Calculated properties

HSEsol predicts that Ruddlesden-Popper Ba2ZrS4 has a magnetic moment per atom of 0.00 μB per atom.

r²SCAN+rVV10 gives Cs3BaSrAu4Bi (space group R3m) a magnetic moment per atom of 0.00 μB per atom.

r²SCAN+rVV10 predicts that InGaS (space group Cmcm) has a magnetic moment per atom of 0.00 μB per atom.

r2SCAN predicts that TaGaC (space group No. 64) has a magnetic moment per atom of 0.00 μB per atom.

r2SCAN gives Ca2NiCoN2 (space group No. 132) a magnetic moment per atom of 0.00 μB per atom.

r2SCAN gives ScInN2 (space group P4/mmm) a magnetic moment per atom of 0.00 μB per atom.

r2SCAN gives ZnMn2S3 (space group No. 36) a magnetic moment per atom of 0.00 μB per atom.

HSEsol predicts that RbPaS3 (space group I4/mcm) has a magnetic moment per atom of 0.00 μB per atom.

r²SCANh gives NdSc(BH4)6 (space group No. 202) (remark: 4f moments left out) a magnetic moment per atom of 0.00 μB per atom.

r2SCAN predicts that Zn2BeO3 (space group No. 14) has a magnetic moment per atom of 0.00 μB per atom.

r²SCAN+rVV10 predicts that copper indium diselenide (space group No. 156) has a magnetic moment per atom of 0.00 μB per atom.

r2SCAN predicts that Co3GaC (space group No. 221) has a magnetic moment per atom of 0.58 μB per atom.

r2SCAN gives Mo4Si (space group No. 166) a magnetic moment per atom of 0.00 μB per atom.

r²SCAN+rVV10 gives In2AlAsP2 (space group No. 186) a magnetic moment per atom of 0.00 μB per atom.

r²SCAN+rVV10 predicts that yttrium platinum antimonide (space group No. 216) has a magnetic moment per atom of 0.00 μB per atom.

r²SCAN+rVV10 gives AgScZrTe4 (space group P2/m) a magnetic moment per atom of 0.00 μB per atom.

r²SCAN+U+rVV10 predicts that NiRuCl6 (space group No. 148) (remark: the magnetic order is undecided) has a magnetic moment per atom of 0.00 μB per atom.

r²SCAN+rVV10 gives RhNb2O7 (space group C2/c) a magnetic moment per atom of 0.00 μB per atom.

r²SCAN+rVV10 gives AlTiSe3 (space group No. 11) (remark: the magnetic order is undecided) a magnetic moment per atom of 0.20 μB per atom.

r2SCAN gives manganese molybdate (space group No. 63) a magnetic moment per atom of 0.00 μB per atom.

r²SCAN+rVV10 predicts that IrTaNbO7 (space group No. 160) (remark: the magnetic order is undecided) has a magnetic moment per atom of 0.10 μB per atom.

PBEsol predicts that Fe2Ti4N3 (space group No. 123) has a magnetic moment per atom of 0.00 μB per atom.

HSE06 gives Al12O17 (space group No. 194) a magnetic moment per atom of 0.00 μB per atom.

r²SCAN+U+rVV10 predicts that SnVF4 (space group No. 14) has a magnetic moment per atom of 0.00 μB per atom.